Crystal & Symmetry & Theory & Result \\
\hline
Au2Ir2Te5 & Pm & PET-MAD, harmonic, on a structure that the potential relaxed and DFT didn't & wavenumber of the lowest-lying q = 0 optical phonon computed with an ML potential (negative for an unstable mode) 6 cm^-1; highest Γ-point phonon frequency without LO-TO splitting (machine-learning potential) 198 cm^-1; MLIP-predicted frequency of the softest cell-doubling mode (negative for an unstable mode) 3 cm^-1; imaginary soft-mode frequency from an ML potential (most negative value, 0 if none) 0 cm^-1; phonon ω$_{max}$ (MLIP) 198 cm^-1; average vibrational frequency calculated with a machine-learned force field 117 cm^-1 \\
monoclinic Al2 S1 Te2 & Cc, monoclinic & PET-MAD, harmonic, on a structure that the potential relaxed and DFT didn't & wavenumber of the lowest-lying q = 0 optical phonon computed with an ML potential (negative for an unstable mode) 49 cm^-1; highest Γ-point phonon frequency without LO-TO splitting (machine-learning potential) 439 cm^-1; MLIP-predicted frequency of the softest cell-doubling mode (negative for an unstable mode) 25 cm^-1; imaginary soft-mode frequency from an ML potential (most negative value, 0 if none) 0 cm^-1; phonon ω$_{max}$ (MLIP) 445 cm^-1; average vibrational frequency calculated with a machine-learned force field 208 cm^-1 \\
orthorhombic Au1 Pd1 Pt2 & Pmma, orthorhombic & PET-OMat, harmonic, on a structure that the potential relaxed and DFT didn't & wavenumber of the lowest-lying q = 0 optical phonon computed with an ML potential (negative for an unstable mode) 8 cm^-1; highest Γ-point phonon frequency without LO-TO splitting (machine-learning potential) 181 cm^-1; MLIP-predicted frequency of the softest cell-doubling mode (negative for an unstable mode) 3 cm^-1; imaginary soft-mode frequency from an ML potential (most negative value, 0 if none) 0 cm^-1; phonon ω$_{max}$ (MLIP) 188 cm^-1; average vibrational frequency calculated with a machine-learned force field 111 cm^-1 \\
Cu4WO5 & Cm & PET-MAD, harmonic, on a structure that the potential relaxed and DFT didn't & wavenumber of the lowest-lying q = 0 optical phonon computed with an ML potential (negative for an unstable mode) 13 cm^-1; highest Γ-point phonon frequency without LO-TO splitting (machine-learning potential) 959 cm^-1; MLIP-predicted frequency of the softest cell-doubling mode (negative for an unstable mode) 6 cm^-1; imaginary soft-mode frequency from an ML potential (most negative value, 0 if none) 0 cm^-1; phonon ω$_{max}$ (MLIP) 1037 cm^-1; average vibrational frequency calculated with a machine-learned force field 322 cm^-1 \\
orthorhombic Fe1 Ga2 S5 & Pmn2$_{1}$, orthorhombic & PET-MAD, harmonic, on a structure that the potential relaxed and DFT didn't & wavenumber of the lowest-lying q = 0 optical phonon computed with an ML potential (negative for an unstable mode) 6 cm^-1; highest Γ-point phonon frequency without LO-TO splitting (machine-learning potential) 458 cm^-1; MLIP-predicted frequency of the softest cell-doubling mode (negative for an unstable mode) 3 cm^-1; imaginary soft-mode frequency from an ML potential (most negative value, 0 if none) 0 cm^-1; phonon ω$_{max}$ (MLIP) 458 cm^-1; average vibrational frequency calculated with a machine-learned force field 256 cm^-1 \\
orthorhombic Ga1 Sr1 Te4 Y1 & Pnma, orthorhombic & PET-MAD, harmonic, on a structure that the potential relaxed and DFT didn't & wavenumber of the lowest-lying q = 0 optical phonon computed with an ML potential (negative for an unstable mode) 17 cm^-1; highest Γ-point phonon frequency without LO-TO splitting (machine-learning potential) 209 cm^-1; MLIP-predicted frequency of the softest cell-doubling mode (negative for an unstable mode) 12 cm^-1; imaginary soft-mode frequency from an ML potential (most negative value, 0 if none) 0 cm^-1; phonon ω$_{max}$ (MLIP) 220 cm^-1; average vibrational frequency calculated with a machine-learned force field 107 cm^-1 \\
orthorhombic Ba2 F1 P1 & Pnma, orthorhombic & PET-MAD, harmonic, on a structure that the potential relaxed and DFT didn't & wavenumber of the lowest-lying q = 0 optical phonon computed with an ML potential (negative for an unstable mode) 30 cm^-1; highest Γ-point phonon frequency without LO-TO splitting (machine-learning potential) 285 cm^-1; MLIP-predicted frequency of the softest cell-doubling mode (negative for an unstable mode) 16 cm^-1; imaginary soft-mode frequency from an ML potential (most negative value, 0 if none) 0 cm^-1; phonon ω$_{max}$ (MLIP) 286 cm^-1; average vibrational frequency calculated with a machine-learned force field 136 cm^-1 \\
Hf3BN5 & Pbam & PET-MAD, harmonic, on a structure that the potential relaxed and DFT didn't & wavenumber of the lowest-lying q = 0 optical phonon computed with an ML potential (negative for an unstable mode) 49 cm^-1; highest Γ-point phonon frequency without LO-TO splitting (machine-learning potential) 1101 cm^-1; MLIP-predicted frequency of the softest cell-doubling mode (negative for an unstable mode) 37 cm^-1; imaginary soft-mode frequency from an ML potential (most negative value, 0 if none) 0 cm^-1; phonon ω$_{max}$ (MLIP) 1113 cm^-1; average vibrational frequency calculated with a machine-learned force field 438 cm^-1 \\
orthorhombic Mg1 Se5 Si2 & Pmma, orthorhombic & PET-MAD, harmonic, on a structure that the potential relaxed and DFT didn't & wavenumber of the lowest-lying q = 0 optical phonon computed with an ML potential (negative for an unstable mode) 25 cm^-1; highest Γ-point phonon frequency without LO-TO splitting (machine-learning potential) 494 cm^-1; MLIP-predicted frequency of the softest cell-doubling mode (negative for an unstable mode) 12 cm^-1; imaginary soft-mode frequency from an ML potential (most negative value, 0 if none) 0 cm^-1; phonon ω$_{max}$ (MLIP) 501 cm^-1; average vibrational frequency calculated with a machine-learned force field 204 cm^-1 \\
monoclinic Ag5 Bi1 S3 Se1 & P2$_{1}$, monoclinic & PET-MAD, harmonic, on a structure that the potential relaxed and DFT didn't & wavenumber of the lowest-lying q = 0 optical phonon computed with an ML potential (negative for an unstable mode) 18 cm^-1; highest Γ-point phonon frequency without LO-TO splitting (machine-learning potential) 271 cm^-1; MLIP-predicted frequency of the softest cell-doubling mode (negative for an unstable mode) 12 cm^-1; phonon ω$_{max}$ (MLIP) 272 cm^-1 \\
MoSbO5 & Pc & PET-MAD, harmonic, on a structure that the potential relaxed and DFT didn't & wavenumber of the lowest-lying q = 0 optical phonon computed with an ML potential (negative for an unstable mode) 35 cm^-1; highest Γ-point phonon frequency without LO-TO splitting (machine-learning potential) 979 cm^-1; MLIP-predicted frequency of the softest cell-doubling mode (negative for an unstable mode) 17 cm^-1; imaginary soft-mode frequency from an ML potential (most negative value, 0 if none) 0 cm^-1; phonon ω$_{max}$ (MLIP) 984 cm^-1; average vibrational frequency calculated with a machine-learned force field 377 cm^-1 \\
orthorhombic N2 Ti1 Y2 & Cmm2, orthorhombic & PET-OMat, harmonic, on a structure that the potential relaxed and DFT didn't & wavenumber of the lowest-lying q = 0 optical phonon computed with an ML potential (negative for an unstable mode) 22 cm^-1; highest Γ-point phonon frequency without LO-TO splitting (machine-learning potential) 618 cm^-1; MLIP-predicted frequency of the softest cell-doubling mode (negative for an unstable mode) 11 cm^-1; imaginary soft-mode frequency from an ML potential (most negative value, 0 if none) 0 cm^-1; phonon ω$_{max}$ (MLIP) 625 cm^-1; average vibrational frequency calculated with a machine-learned force field 282 cm^-1 \\
orthorhombic Ba1 O5 Zn4 & Pmn2$_{1}$, orthorhombic & PET-MAD, harmonic, on a structure that the potential relaxed and DFT didn't & wavenumber of the lowest-lying q = 0 optical phonon computed with an ML potential (negative for an unstable mode) 48 cm^-1; highest Γ-point phonon frequency without LO-TO splitting (machine-learning potential) 649 cm^-1; MLIP-predicted frequency of the softest cell-doubling mode (negative for an unstable mode) 27 cm^-1; imaginary soft-mode frequency from an ML potential (most negative value, 0 if none) 0 cm^-1; phonon ω$_{max}$ (MLIP) 649 cm^-1; average vibrational frequency calculated with a machine-learned force field 289 cm^-1 \\
tetragonal Ba3 Hf1 O5 & P4/mmm, tetragonal & PET-MAD, harmonic, on a structure that the potential relaxed and DFT didn't & wavenumber of the lowest-lying q = 0 optical phonon computed with an ML potential (negative for an unstable mode) -40 cm^-1; highest Γ-point phonon frequency without LO-TO splitting (machine-learning potential) 582 cm^-1; MLIP-predicted frequency of the softest cell-doubling mode (negative for an unstable mode) -41 cm^-1; imaginary soft-mode frequency from an ML potential (most negative value, 0 if none) -41 cm^-1; phonon ω$_{max}$ (MLIP) 818 cm^-1 \\
orthorhombic Bi2 C1 Mg5 & Cmcm, orthorhombic & PET-MAD, harmonic, on a structure that the potential relaxed and DFT didn't & wavenumber of the lowest-lying q = 0 optical phonon computed with an ML potential (negative for an unstable mode) 43 cm^-1; highest Γ-point phonon frequency without LO-TO splitting (machine-learning potential) 553 cm^-1; MLIP-predicted frequency of the softest cell-doubling mode (negative for an unstable mode) 18 cm^-1; imaginary soft-mode frequency from an ML potential (most negative value, 0 if none) 0 cm^-1; phonon ω$_{max}$ (MLIP) 569 cm^-1; average vibrational frequency calculated with a machine-learned force field 206 cm^-1 \\
Y2Mg2O5 & P-3m1 & PET-MAD, harmonic, on a structure that the potential relaxed and DFT didn't & wavenumber of the lowest-lying q = 0 optical phonon computed with an ML potential (negative for an unstable mode) 18 cm^-1; highest Γ-point phonon frequency without LO-TO splitting (machine-learning potential) 742 cm^-1; MLIP-predicted frequency of the softest cell-doubling mode (negative for an unstable mode) 9 cm^-1; imaginary soft-mode frequency from an ML potential (most negative value, 0 if none) 0 cm^-1; phonon ω$_{max}$ (MLIP) 742 cm^-1; average vibrational frequency calculated with a machine-learned force field 352 cm^-1 \\